Calculated properties

diamond cubic Si, Sn(Si)-Va(Si) associate, charge 0, spin 1, about D3d symmetry, nucleus: Si with 4 Si at 2.36 to 2.39 Å, 3.92 Å from the atom with the most spin, mean of 6 alike; r²SCAN on HSE06 geometries (remark: the ground state is unsure); spin-up minus spin-down electron count in the atom's Voronoi cell 0.013 electrons